DFT results

parsonsite (Pb₂UO₂(PO₄)₂) by r2SCAN => ε_∞ (r2SCAN) 3.49
YSbO₄ (space group P1̄), temperature: 300, mass of: Y, mass: 209.0 by Boltzmann equation in r²SCAN, with Y's mass set to 209 => directionally averaged κ_L at 300 K from the r2SCAN phonon BTE with one element's mass altered 4.85 W m-1 K-1, r2SCAN Boltzmann-transport lattice thermal conductivity κ_l along the best-conducting direction at 300 K after mass substitution on one element 5.54 W m-1 K-1, minimum over directions of the lattice thermal conductivity κ_l at 300 K from r2SCAN Boltzmann transport with mass substitution on one element 3.68 W m-1 K-1, ratio of maximum to minimum directional lattice thermal conductivity at 300 K from the Boltzmann transport equation with r2SCAN and an altered atomic mass for one element 1.50, κ_lat (avg., isotopically pure, 300 K, r2SCAN-BTE, mass of one element modified) 4.86 W m-1 K-1, average phonon linewidth-to-frequency ratio at 300 K from the r2SCAN Boltzmann transport equation with the mass of one element modified 1.47 %
RbCuBr₂ (131) surface (space group C2/c) by r²SCAN+rVV10 => surface energy γ 0.25 J/m²
Sc₃PbS (space group Cmcm) by r2SCAN => incompressibility 81 GPa
CsInO₂ (space group P6₃/mmc) by G0W0@r²SCAN => lowest direct r2SCAN+G0W0 bandgap 3.90 eV, direct QP gap minus fundamental QP gap (G_0W_0 from r2SCAN) 0.00 eV
HgZn3Se4 (space group P-43m) by HSE06 with spin-orbit coupling => difference between the direct and fundamental band gaps (HSE06+SOC) 0.00 eV, HSE06 band gap reduction due to spin-orbit coupling 0.14 eV
NdZnIn (space group P6₃/mmc) by r2SCAN => calculated density 7.34 g/cm3, energy relative to competing phases -18 meV atom⁻¹, density of states at the Fermi level 0.47 per eV per atom
Zn₃SeS₂ (space group Fdd2) by r²SCAN+rVV10 => calculated density 4.62 g/cm3, energy relative to competing phases 6 meV atom⁻¹, cohesive energy 3.24 eV atom⁻¹